MACE-MPA-0 (machine-learned potential) gives neutral Vac_In in Ca3GeIn3Pd2 (P31m) (27-atom cell, from the pure elements) a formation energy of 1.12 eV.
r²SCAN+D3(BJ)-ATM predicts that neutral Vac_Li in LiPSr (P4/nmm) (24-atom cell, from the pure elements) has a formation energy of 2.05 eV.
HSE gives neutral Vac_C in CGe5Si2 (Cm) (32-atom cell, from the pure elements) (remark: doubtful: it includes the strain energy of another functional's geometry) a formation energy of -0.53 eV.
r²SCAN+D3(BJ) predicts that neutral He_i in AuSn3Sr3 (P-1) (28-atom cell, from the pure elements) has a formation energy of 0.63 eV.
r²SCAN+rVV10 gives a neutral Zn vacancy in TiNi9Zn2 (P4/mmm) (48-atom cell, from the pure elements) (remark: doubtful: it includes the strain energy of another functional's geometry) a formation energy of 2.62 eV.
GGA-PBEsol gives neutral As_S in As4GeS3Y8 (R-3m) (32-atom cell, from the pure elements) a formation energy of 1.25 eV.
GGA-PBEsol predicts that a neutral Cu-on-In antisite in CuIn4AlO8 (F-43m) (28-atom cell, from the pure elements) has a formation energy of 1.95 eV.
MS0 predicts that neutral Ar_i in La2NbO8Ta (C2) (24-atom cell, from the pure elements) (remark: doubtful: it includes the strain energy of another functional's geometry) has a formation energy of 4.84 eV.
r²SCAN predicts that neutral Vac_Al in ordered In0.6Al0.4Sb (Cm) (30-atom cell, from the pure elements) (remark: doubtful) has a formation energy of 2.75 eV.
LDA gives a neutral Sc interstitial in Y2Sc3InN6 (Pmm2) (24-atom cell, from the pure elements) (remark: doubtful: it includes the strain energy of another functional's geometry) a formation energy of 2.95 eV.
PET-OMat-S (machine-learned potential) gives a neutral Te vacancy (site 5 of 5) in Mo2V2S3Te5 (P3m1) (36-atom cell, from the pure elements) (remark: doubtful: it includes the strain energy of another functional's geometry) a formation energy of 0.60 eV.
MS1 predicts that a neutral S vacancy in CdHgSSe (Pmn21) (32-atom cell, from the pure elements) (remark: doubtful: it includes the strain energy of another functional's geometry) has a formation energy of 1.35 eV.
r²SCAN+rVV10 predicts that a neutral O vacancy (5-fold site) in Ac2CoSnO6 (C2/m) (30-atom cell, from the pure elements) (remark: not the ground state; doubtful: it includes the strain energy of another functional's geometry) has a formation energy of 4.87 eV.
revTPSS predicts that a neutral Te interstitial in Sn2Ge6Se7Te (Pm) (32-atom cell, from the pure elements) (remark: doubtful: it includes the strain energy of another functional's geometry) has a formation energy of 1.72 eV.
PET-MAD-S 1.6 (machine-learned potential) predicts that neutral Va_Pt (site 1 of 5) in Au3Pt12V (P4/mmm) (32-atom cell, from the pure elements) has a formation energy of 1.40 eV.
GGA-PBEsol gives neutral Vac_Hf in Hf2Mg2Ti (I4/mmm) (25-atom cell, from the pure elements) a formation energy of 2.18 eV.
LDA gives neutral Vac_Ge (10-fold site) in Ge4Ni7 (P-6m2) (33-atom cell, Ni-rich) (remark: doubtful: it includes the strain energy of another functional's geometry) a formation energy of 0.87 eV.
r²SCAN gives neutral Vac_Na (site 1 of 2) in MnNa2Se4Sn (P-4) (32-atom cell, from the pure elements) a formation energy of 2.84 eV.
GGA-PBEsol predicts that neutral P_Al (site 1 of 6) in Al3NP2 (P3m1) (48-atom cell, from the pure elements) has a formation energy of 1.99 eV.
PBEsol+D3(BJ) predicts that neutral Sr_i in F6Pb2Sr (Immm) (36-atom cell, from the pure elements) (remark: doubtful: it includes the strain energy of another functional's geometry) has a formation energy of -1.39 eV.
r²SCAN predicts that neutral Ga_Rh (next to 2 Ga, 2 Pt and 8 Rh) in GaPtRh6 (C2/m) (32-atom cell, from the pure elements) has a formation energy of -1.04 eV.
MACE-MPA-0 (machine-learned potential) predicts that neutral Ac_Y in AcNa2Se4Y (P2/m) (32-atom cell, from the pure elements) has a formation energy of -0.08 eV.
SevenNet-l3i5 (machine-learned potential) predicts that a neutral Ge vacancy in Y3ZnGa3Ge2 (P31m) (27-atom cell, from the pure elements) has a formation energy of 1.22 eV.
r²SCAN+rVV10 gives neutral Vac_Fe (site 6 of 6) in Fe14GaMn (Cmmm) (32-atom cell, from the pure elements) (remark: doubtful: it includes the strain energy of another functional's geometry) a formation energy of 1.96 eV.
r²SCAN predicts that neutral N_i in AlCo3Ga2 (P4/mmm) (24-atom cell, from the pure elements) (remark: doubtful: it includes the strain energy of another functional's geometry) has a formation energy of 1.56 eV.
GGA-PBEsol predicts that a neutral Rh-on-Cr antisite in CrIr2Rh (I4/mmm) (32-atom cell, from the pure elements) has a formation energy of 0.34 eV.
SevenNet-l3i5 (machine-learned potential) gives a neutral F interstitial in MgCd3SeTe3 (P3m1) (32-atom cell, from the pure elements) a formation energy of -3.23 eV.
GGA-PBEsol predicts that neutral N_i in NTiZr (C2/m) (36-atom cell, from the pure elements) has a formation energy of -3.98 eV.
HSE gives a neutral P interstitial in InB4P5 (Cm) (30-atom cell, from the pure elements) (remark: doubtful: it includes the strain energy of another functional's geometry) a formation energy of 3.79 eV.
HSE gives neutral Vac_H in AlH6K2Li (Fm-3m) (40-atom cell, from the pure elements) (remark: doubtful: it includes the strain energy of another functional's geometry) a formation energy of 1.43 eV.
OFR2 gives a neutral Ge vacancy in Ti2Ta2GeSi (P4mm) (24-atom cell, from the pure elements) (remark: doubtful: it includes the strain energy of another functional's geometry) a formation energy of 3.97 eV.
HSE predicts that neutral Ir_Nb (12-fold site) in IrNb4Ru5 (P-1) (30-atom cell, from the pure elements) (remark: doubtful: it includes the strain energy of another functional's geometry) has a formation energy of 1.14 eV.